Compound	Space group	Case	Theory	Remark	Result
AlCl₂ on the (111) surface of rhodium precovered with 9.9 AlCl species per nm²	-	1.01 nm² of surface per periodic cell	rev-vdW-DF2	an adsorbed state may be short-lived	d_Al–Cl of the adsorbed species 2.09 Å
amorphous InGaZnO_x (In/Ga/Zn molar ratio 2/3/1)	-	In atom (bonded to 6 O; 3.27 Å from the defect) at an O vacancy with one H 2.6 Å away (charge -1; as H on metal; the missing O was bonded to 3 In; the metals nearest to the vacant site are In at 1.5 Å, In at 2.0 Å, In at 2.3 Å, Ga at 3.1 Å and Zn at 3.2 Å)	r2SCAN	not checked against measurements; a learned potential made the glass; metals trap two of the electrons, and in HSE06 such forms are almost never as stable as charge +1; without the cell's charged background, about 0.2 eV higher per unit of positive charge; with the core hole its sign may differ	initial-state In 1s binding energy relative to the average for indium in the defect-free film -0.31 eV; initial-state chemical shift of the In 1s XPS binding energy from the same atom's defect-free value -0.06 eV
AlN(0001) covered with H	-	reaction N2H4(g) + H* → N2H3* + H2(g) (exchange with a surface group; the molecule's H atom bonds to the surface group's H atom, and the rest of the molecule stays on the surface) at a surface Al atom, three-quarter H coverage of the outermost atoms, 1.00 nm² cell	HSE06-D3(BJ)//r²SCAN+rVV10	not checked against measurements; other bonds change too	energy of the separated products relative to the separated reactants -3.08 eV; relative energy of the adsorbed product state before desorption (separated reactants = 0) -3.46 eV; volatile by-product desorption energy 0.37 eV
non-crystalline In₂O₃	-	O atom (bonded to 4 In at 2.18 to 2.28 Å) (the higher in coupling of 2 such), non-defective cell, melt-quench realization 5	HSE06 on r²SCAN geometries	such values missed their lab check; a learned potential made the glass; the sign means little, as η is near 1	¹⁷O quadrupole coupling constant (C_Q) -2.60 MHz
a-InZnO (In:Zn = 1:2)	-	Zn atom (bonded to 4 O; to 5 O without the defect; 2.11 Å from the defect) at an O vacancy with one H 2.5 Å away (charge -1; as H on metal; the missing O was bonded to 1 In and 3 Zn; the metals nearest to the vacant site are In at 1.6 Å, Zn at 1.8 Å, Zn at 1.8 Å, Zn at 2.1 Å and In at 3.4 Å)	HSE06 on r²SCAN geometries	such values missed their lab check; a learned potential made the glass; it may ionize in a larger cell; metals trap two of the electrons, and in HSE06 such forms are almost never as stable as charge +1	C_Q(⁶⁷Zn) -9.8 MHz
step Al(N(CH₃)₂)3* ⟶ Al(N(CH₃)₂)2* + N(CH₃)₂* over Al/Ni-terminated NiAl(110) bearing 6.1 × 10¹⁴ Cl atoms cm⁻²	-	1.64 nm² of surface per periodic cell	harmonic transition-state theory on rev-vdW-DF2	this method missed its lab check on clean surfaces' barriers; the layer rearranges into a higher form than its reference, and a lower one may exist; the search may have missed a lower arrangement of the layer; may be too fast, as any rise to the separated fragments isn't counted	log10 k_fwd (s⁻¹) at 200 °C 4.8; log10 k_fwd (s⁻¹) at 300 °C 6.4; log10 k_fwd (s⁻¹) at 400 °C 7.6; common logarithm of the reaction probability per surface collision from the gas phase at 300 °C, layer blocking not included 0.0
monoclinic HfO₂	P2₁/c	defect pair of hafnium-site tungsten and hafnium-site tin (W(Hf)–Sn(Hf)), charge 0, spin 1, about C1 symmetry, nucleus: W with 7 O at 2.02 to 2.19 Å, part of the defect and with the most spin	PBEsol on HSE06 geometries	transition-metal guests' couplings missed their lab check; the orbital term is left out, and may be large; the isotropic part lacks core polarization	b(¹⁸³W) (hyperfine tensor with A∥ = a + 2b) -9.33 MHz
interstitial H near SiO₂ on the (0001)/(000-1) faces of 4H-SiC, model 3	-	depth 5.0 Å in the amorphous SiO₂ from interface 1 with the Si-face (0001) 4H-SiC, bonds to 1 O when charged +1, to 1 Si when charged -1	r2SCAN	one site in one model; a metastable level in HSE06; the same calculation in HSE06 missed its lab check	Fermi level above the 4H-SiC VBM at which charge states +1 and 0 have equal formation energy 2.13 eV; Fermi level above the 4H-SiC VBM at which charge states 0 and -1 have equal formation energy 1.01 eV
argutite (GeO₂)	-	defect pair of germanium-site silicon and germanium-site gallium (Si(Ge)–Ga(Ge)), lowest-energy configuration for each charge state	HSE06	the supercell may bias an open shell's anisotropy; not checked against measurements	lowest principal elastic dipole moment at charge 0 (positive sign: defect expands the lattice) -3.1 eV; intermediate eigenvalue of the elastic dipole tensor in charge state 0 (positive for lattice expansion) -2.1 eV; largest eigenvalue of the defect force-dipole tensor at charge 0 (positive when the defect expands the lattice) 1.3 eV
glassy GeSe	-	reaction Ge-Se + HCl → Ge-Cl + H-Se of one molecule with one Ge-Se bond, representative scissile bond of 2.4 Å, attacked Ge center 4-fold coordinated by Se, departing Se 2-fold by Ge with a bond angle of 98°	rev-vdW-DF2 on r²SCAN+rVV10 geometries	not checked against measurements; a learned potential made the glass	E(pre-reaction complex) − E(empty glass) − E(free molecule) 0.20 eV
Si₀.₅Ge₀.₅(100):OH,H with OH bonded to each dimer Si and H to each dimer Ge, on alternate sides of the row	-	reaction O-H* + AlMe3 → O-AlMe2* + CH4 (first ligand exchange), cell cross-section 1.22 nm² parallel to the surface	ωB97M-V//r²SCAN+rVV10 with a CCSD(T) cluster correction	r2SCAN+rVV10 missed its lab check on barriers; one random arrangement of the alloy	surface reaction barrier from the adsorbed reactant, E_act 0.78 eV; TS energy vs. separated reactants -0.67 eV; activation energy of the reverse reaction starting from the adsorbed products 1.68 eV
GaAs (110) face with all top gallium sites singly occupied by OH and all top arsenic sites singly occupied by hydrogen	-	Cl atom (in Cl5Si2; bonded to Si; one of 5 alike) of the adsorbed product of the step O-H* + Si2Cl6 → O-Si(SiCl3)Cl2* + HCl (SiCl3 = trichlorosilyl), at a coverage of 0.74/nm²	HSE06 ΔSCF on r²SCAN+rVV10 geometries	its lab check passed, but had no case like this; the surface is metastable, as it has a lower form; the product may have lower forms	Cl 2p3/2 core ionization energy (relative to the vacuum level of the surface with no adsorbate, calibrated using one experimental peak) 205.31 eV
Be interstitial in a-W₂C	-	relaxation started from the biggest holes in the network, averaged over sites	PBEsol on r²SCAN geometries	not checked against measurements; a learned potential made the glass; the glass settled further at some sites	solution energy relative to bulk Be -0.46 eV
α-cristobalite SiO₂(101) with a single-silanol density of 4.9 nm⁻²	-	band of the bend of OH bonded to Si (mixed with the Si-O stretch of OH bonded to Si; motion of the slab's own bonds; the lower in wavenumber of 2 such; one mode per cell) at the reacting site before the step Hf-O-H* + ZnEt2 → Hf-O-ZnEt* + C2H6 (earlier: HfCl4 binds at O-H and loses Cl as HCl, then H2O replaces the grafted group's Cl with OH, releasing HCl (three times)), cell covering 1.6 square nanometres	rev-vdW-DF2	such values missed their lab check in r2SCAN+rVV10	harmonic frequency ω 875 1/cm
tantalum- and nitrogen-doped tetragonal ZrO₂ (space group P42/nmc) with Ta on 6.25% of the cation sites and N on 3.12% of the anion sites	-	zero external stress, random alloy modelled by one Zr₃₀Ta₂O₆₂N₂ SQS	PBEsol	not checked against measurements	largest of the three pseudocubic cell lengths 5.186 Å
solid Ag3(C5HF6N2)3 (C5HF6N2 has SMILES FC(F)(F)c1cc(C(F)(F)F)[n-]n1)	-	molecular crystal, P1̄, Z = 2 (primitive cell), ordered model of the disordered structure	rev-vdW-DF2	-	crystal density 2.723 g/cm3; lowest optical phonon frequency at q = 0 18 1/cm
Ni2 Si1	Pnma	Co impurity, element-rich limits at μ_i = μ_i(pure element) or where a vacancy formation energy reaches zero, other compounds neglected	PBEsol on r²SCAN geometries	the same calculation in r2SCAN missed its lab check	equilibrium activation energy Q for diffusion via Ni vacancies in the Ni-rich limit, measured from its lowest-energy site 2.63 eV; activation energy for Ni-vacancy-mediated diffusion at equilibrium under Si-rich conditions, referenced to the most stable site 1.69 eV
amorphous In-Ga-Zn oxide (In:Ga:Zn = 3:2:1)	-	O atom (bonded to 2 In, 1 Ga and 1 Zn; to 1 In, 1 Ga and 1 Zn without the defect; 3.47 Å from the defect) at interstitial H (charge +1; as a hydroxyl; nearest metals In at 2.5 Å, Zn at 2.5 Å, Zn at 2.8 Å, In at 2.9 Å and In at 3.0 Å)	LAK on r²SCAN geometries	such values missed their lab check; a learned potential made the glass	¹⁷O quadrupole coupling constant (C_Q) 2.87 MHz
one Cu adatom at the A step of Os(0001), the step with a square microfacet	-	-	r²SCAN+rVV10	this method missed its lab check on metal adatoms	E_ad at the lower side of the step edge (isolated-atom reference, negative = stable) -4.709 eV
CH₃/Ti-covered γ-TiAl(110) (Al-terminated, 19.0 Ti/nm²)	-	1.37 nm² of surface per periodic cell	rev-vdW-DF2	the surface itself rearranges; the layer rearranges into a lower form than its reference	Δφ on adsorption -0.15 eV; ω_max of the adsorbate (harmonic) 2839 1/cm
Ga_Si near the Si₃N₄/GaN polar-face interfaces	-	5.0 Å into the amorphous Si3N4 from interface 2, the N face, (000-1), of GaN against Si3N4, at a site bonded to 4 N	HSE06	one site in one model; shallow levels aren't counted	charge state with minimum formation energy at the GaN VBM 1 e; q (E_F at GaN CBM) -1 e
wurtzite GaN	-	defect pair of gallium-site manganese and gallium-site boron (Mn(Ga)–B(Ga)), charge +2, Cs symmetry, local vibrational mode: the 7th highest of 8 found about its light atoms, in a phonon gap	r2SCAN	-	highest single-atom kinetic energy fraction of the mode among 3 N neighbors at 1.53 Å from the defect B atom 0.26; KE(N)/KE(mode) for N at 1.53 Å from defect B (2nd highest ratio of 3 such atoms) 0.26; mode kinetic energy fraction on the defect B 0.19; kinetic energy distribution (KED) fraction for the 3rd most contributing of 3 N atoms located 1.53 Å from the defect B 0.11
uncovered (111) face of aluminum	-	surface Al atom (bonded to 9 Al, and to W of the adsorbate; 0.1 Å below the adsorbate-free surface's top heavy atom) beside intact adsorbed WCl5, at a coverage of 0.91/nm²	PBEsol ΔSCF on r²SCAN+rVV10 geometries	its lab check passed, but had no case like this; may be in another magnetic state	Al 2p3/2 BE (vs. E_F, one-point calibration to experiment) 72.22 eV; XPS chemical shift of Al 2p3/2 from the substrate component -0.42 eV
B4 ZnO	-	defect pair of oxygen-site nitrogen and zinc-site aluminum (N(O)–Al(Zn)), lowest-energy configuration for each charge state	DD-r²SCAN	the pair may not be bound; not checked against measurements	(+1/0) charge transition level above the VBM 1.14 eV; d(E_T − E_V)/dp, +1/0 level -18 meV/GPa; linear pressure coefficient of E_CBM − ε(+1/0) 33 meV/GPa
Rh_Pt defect 4.6 Å below the Pt(111) surface	-	-	BEEF-vdW on rescaled rev-vdW-DF2 geometries	the same calculation in rev-vdW-DF2 missed its lab check on pure metals	energy to replace one platinum atom with rhodium using the elemental solids as reservoirs -0.04 eV
O/Ru(0001) at θ = 1/4 ML, hcp hollow sites, (2×2)	-	band of the symmetric Ru-O stretch of O bonded to Hf and two Ru (one mode per cell) at the reacting site after the step HfCl4 → HfCl3* + Cl*, cell covering 1.0 square nanometres	r²SCAN+rVV10	such values missed their lab check in r2SCAN+rVV10; the product may have lower forms	harmonic frequency ω 384 1/cm
bare α-Al₂O₃ (0001) substrate	-	Cl atom (bonded to Al of the surface) of reacted SiMe2Cl2 (split into C2H6ClSi (on O) and Cl (on Al)), at a coverage of 0.73/nm²	HSE06 ΔSCF on r²SCAN+rVV10 geometries	its lab check passed, but had no case like this; other products may be lower	Cl 2p3/2 core ionization energy (relative to the vacuum level of the surface with no adsorbate, calibrated using one experimental peak) 203.00 eV
ferroelectric Pca2_1 HfO₂(111) film sandwiched between Ru(0001) electrodes under short-circuit conditions	-	6 cation planes thick, hcp Ru strained to fit the film, abrupt single-domain model, polarization counted from cubic fluorite, with 1 O removed for each outermost cation at its top interface, at the bottom electrode	LDA on r²SCAN+rVV10 geometries	the same calculation in r2SCAN+rVV10 missed its lab check; includes any change in the interface's bonding	change in electron barrier height on polarisation reversal (pointing away from the electrode minus towards it) -0.30 eV
initially bare tetragonal SrTiO3(001), SrO-ended, after replacing 9.9 O per nm² by 2 F each	-	removal of one surface atom as TiF4(g), 1.21 nm² cell	HSE06//r²SCAN+rVV10	not checked against measurements; a rebuilt layer, which a real surface needn't reach; an upper bound	minimum removal energy over the sites sampled, any ligands coming from the surface 5.16 eV
gaseous Sn(dmamp)2	-	name: bis(1-dimethylamino-2-methyl-2-propoxo)tin	G0W0@ωB97X-D3(BJ)//ωB97X-D3(BJ)	not checked against measurements	BE of occupied level 14 (levels counted from the highest, degeneracies grouped) 14.7 eV; BE of occupied level 15 (levels counted from the highest, degeneracies grouped) 15.0 eV; BE of occupied level 16 (levels counted from the highest, degeneracies grouped) 16.1 eV; BE of occupied level 17 (levels counted from the highest, degeneracies grouped) 16.6 eV; BE of occupied level 18 (levels counted from the highest, degeneracies grouped) 17.8 eV; BE of occupied level 19 (levels counted from the highest, degeneracies grouped) 19.9 eV
Mo(110), with half a layer of O in threefold hollows (2×1)	-	surface Mo atom (bonded to 2 O and 10 Mo, and to C of the adsorbate; 1.1 Å below the adsorbate-free surface's top heavy atom) beside the adsorbed product of the step InMe3 → InMe2* + Me*, coverage 0.89 per nm²	RPBE ΔSCF on r²SCAN+rVV10 geometries	its lab check passed, but had no case like this; the product may have lower forms	Mo 3d5/2 BE (vs. E_F, one-point calibration to experiment) 228.31 eV; XPS chemical shift of Mo 3d5/2 from the substrate component 0.41 eV
monolayer of MoS2, then modified (S replaced by 2 O: 5.7 per nm²)	-	recoil ejection of SO3 from the surface, kick along the outward normal to the group SO3 as a whole with ligands that it shared with its neighbours, which has 1 S-O and 1 O-Mo bonds to the surface and whose S lies 0.71 Å below the highest atom, 1.40 nm² cell at 0 K, one trajectory after a recoil of 2.007 eV	r²SCAN molecular dynamics	may be off, as the trajectory didn't conserve energy well	net restoring force F acting on the recoiling SO₃ at 29.04 fs 2.16 eV/Å; net restoring force F acting on the recoiling SO₃ at 74.04 fs -0.02 eV/Å; net restoring force F acting on the recoiling SO₃ at 122.04 fs 0.16 eV/Å; net restoring force F acting on the recoiling SO₃ at 179.04 fs 0.05 eV/Å; net restoring force F acting on the recoiling SO₃ at 236.04 fs 0.03 eV/Å